Simulation summary

Compound & Symmetry & Functional & Result \\
\hline
Ti2PtCu & I4/mmm & DFT (r2SCAN) & principal component of the electric field gradient at the platinum site -20.4 ×10²¹ V/m²; EFG asymmetry parameter η at the Pt site 0.00 \\
Sc2MnIr3 & P63/mmc & DFT (r2SCAN) & principal component of the electric field gradient at the iridium site -24.5 ×10²¹ V/m²; EFG asymmetry parameter η at the Ir site 0.63; modulus of the iridium nuclear quadrupole coupling e²Qq/h 484 MHz; highest-frequency Ir NQR line 258 MHz \\
K3Hg(NO2)4(NO3) & Pnma & DFT (r2SCAN) & principal component of the electric field gradient at the mercury site 9.80 ×10²¹ V/m²; EFG asymmetry parameter η at the Hg site 0.45; modulus of the mercury nuclear quadrupole coupling e²Qq/h 91.7 MHz; highest-frequency Hg NQR line 47.4 MHz \\
HfPt$_{5}$Ge & P4/mmm & DFT (r2SCAN) & principal component of the electric field gradient at the hafnium site -2.23 ×10²¹ V/m²; modulus of the hafnium nuclear quadrupole coupling e²Qq/h 182 MHz; highest-frequency Hf NQR line 39.0 MHz \\
Ba2Pt2Au & C2/c & DFT (r2SCAN) & principal component of the electric field gradient at the platinum site 34.5 ×10²¹ V/m²; EFG asymmetry parameter η at the Pt site 0.74 \\
MgPtAl & Pnma & DFT (r2SCAN) & principal component of the electric field gradient at the platinum site 12.1 ×10²¹ V/m²; EFG asymmetry parameter η at the Pt site 0.62 \\
CsRb2HgH5 & I4/mcm & DFT (r2SCAN) & principal component of the electric field gradient at the mercury site -4.77 ×10²¹ V/m²; EFG asymmetry parameter η at the Hg site 0.00; modulus of the mercury nuclear quadrupole coupling e²Qq/h 44.6 MHz; highest-frequency Hg NQR line 22.3 MHz \\
Y$_{2}$Pt$_{2}$Sn & Cmmm & DFT (r2SCAN) & principal component of the electric field gradient at the platinum site 38.8 ×10²¹ V/m²; EFG asymmetry parameter η at the Pt site 0.44 \\
Ca$_{3}$Pt$_{2}$Bi$_{3}$ & Cmcm & r2SCAN+rVV10 & principal component of the electric field gradient at the platinum site 13.5 ×10²¹ V/m²; EFG asymmetry parameter η at the Pt site 0.33 \\
K4Os2OCl10 & I4/mmm & r2SCAN+rVV10 & principal component of the electric field gradient at the osmium site 5.58 ×10²¹ V/m²; EFG asymmetry parameter η at the Os site 0.00; modulus of the osmium nuclear quadrupole coupling e²Qq/h 116 MHz; highest-frequency Os NQR line 58.1 MHz; principal component of the electric field gradient at the oxygen site -0.45 ×10²¹ V/m² \\
ScZr$_{2}$NiIr$_{2}$Al$_{3}$ & Amm2 & DFT (r2SCAN) & principal component of the electric field gradient at the iridium site 39.8 ×10²¹ V/m²; EFG asymmetry parameter η at the Ir site 0.05; modulus of the iridium nuclear quadrupole coupling e²Qq/h 785 MHz; highest-frequency Ir NQR line 393 MHz \\
Co$_{5}$Pt & Cm & DFT (r2SCAN) & principal component of the electric field gradient at the platinum site -9.54 ×10²¹ V/m²; EFG asymmetry parameter η at the Pt site 0.57 \\
Rb$_{2}$Hg$_{2}$IrO$_{6}$ & P$\bar{1}$ & DFT (r2SCAN) & principal component of the electric field gradient at the mercury site -57.3 ×10²¹ V/m²; EFG asymmetry parameter η at the Hg site 0.24 \\
ZrAuSn$_{2}$ & P4/nmm & DFT (r2SCAN) & principal component of the electric field gradient at the gold site -2.27 ×10²¹ V/m²; EFG asymmetry parameter η at the Au site 0.00 \\
Ba4Zn3Ga2 & C2/m & DFT (r2SCAN) & principal component of the electric field gradient at the gallium site 4.72 ×10²¹ V/m²; EFG asymmetry parameter η at the Ga site 0.02; modulus of the gallium nuclear quadrupole coupling e²Qq/h 19.5 MHz; highest-frequency Ga NQR line 9.75 MHz \\
Zr$_{2}$PdPt & Amm2 & DFT (r2SCAN) & principal component of the electric field gradient at the platinum site 28.4 ×10²¹ V/m²; EFG asymmetry parameter η at the Pt site 0.38 \\
ScIrAl & Pnma & DFT (r2SCAN) & principal component of the electric field gradient at the iridium site 9.53 ×10²¹ V/m²; EFG asymmetry parameter η at the Ir site 0.60 \\
Sc$_{3}$HfIr$_{4}$ & I4/mmm & DFT (r2SCAN) & principal component of the electric field gradient at the hafnium site 3.08 ×10²¹ V/m²; modulus of the hafnium nuclear quadrupole coupling e²Qq/h 251 MHz; highest-frequency Hf NQR line 53.8 MHz; principal component of the electric field gradient at the iridium site -6.28 ×10²¹ V/m²; EFG asymmetry parameter η at the Ir site 0.21 \\
NiIr$_{2}$Sn$_{4}$ & R$\bar{3}$m & DFT (r2SCAN) & principal component of the electric field gradient at the iridium site -19.9 ×10²¹ V/m²; EFG asymmetry parameter η at the Ir site 0.00 \\
Sc$_{2}$IrCu & P4/mmm & DFT (r2SCAN) & principal component of the electric field gradient at the iridium site 3.14 ×10²¹ V/m²; EFG asymmetry parameter η at the Ir site 0.00 \\
Y$_{11}$Pt$_{4}$Zn$_{9}$ & Cmmm & DFT (r2SCAN) & principal component of the electric field gradient at the platinum site 25.3 ×10²¹ V/m²; EFG asymmetry parameter η at the Pt site 0.24 \\
Sr$_{2}$PtAgZn$_{6}$ & C2/m & DFT (r2SCAN) & principal component of the electric field gradient at the platinum site -14.1 ×10²¹ V/m²; EFG asymmetry parameter η at the Pt site 0.07 \\
ScAg$_{2}$Au & Pmmn & DFT (r2SCAN) & principal component of the electric field gradient at the gold site -13.9 ×10²¹ V/m²; EFG asymmetry parameter η at the Au site 0.28; modulus of the gold nuclear quadrupole coupling e²Qq/h 183 MHz; highest-frequency Au NQR line 92.9 MHz \\
TiCoIr$_{6}$ & P4/mmm & DFT (r2SCAN) & principal component of the electric field gradient at the cobalt site -0.15 ×10²¹ V/m²; EFG asymmetry parameter η at the Co site 0.00 \\